First-principles data

Task: estimate the PBEsol+DMFT result for Pd<sub>3</sub>Pt<sub>3</sub>ScY<sub>5</sub> (Imm2, #44).
Answer: largest long-lived d-shell local moment in the paramagnetic state 0.007 Bohr magnetons, largest instantaneous d-shell magnetic moment 0.735 Bohr magnetons and effective mass enhancement 1.004